First-principles data

## α-quartz SiO2 [P3221], C on Si's site next to S on O's site, charge +1, C1 symmetry, atom: the defect's C, with 3 O as neighbours
DFT (r2SCAN) results
highest local vibrational mode (LVM) frequency with only this atom allowed to move: 1287 cm⁻¹
ν̃_E (intermediate-stiffness axis, all other atoms fixed): 1266 cm⁻¹
lowest principal Einstein frequency of the atom with the rest of the lattice held fixed: 560 cm⁻¹

## 4H-SiC [P63mc], interstitial C next to interstitial N, 4H polytype, charge +1, Cs symmetry, atom: the defect's C, with 2 C and 1 Si as neighbours
DFT (r2SCAN) results
highest local vibrational mode (LVM) frequency with only this atom allowed to move: 1354 cm⁻¹
ν̃_E (intermediate-stiffness axis, all other atoms fixed): 1081 cm⁻¹
lowest principal Einstein frequency of the atom with the rest of the lattice held fixed: 496 cm⁻¹